Simulation summary

Ge-III, (001) facet, H-terminated 10.5 Å slab | GGA-PBEsol | ionization potential 5.05 eV
Ga₃AsSb₂ in Cmc2₁, (110) facet, t_film = 8.3 Å | GGA-PBEsol | ionization potential 4.88 eV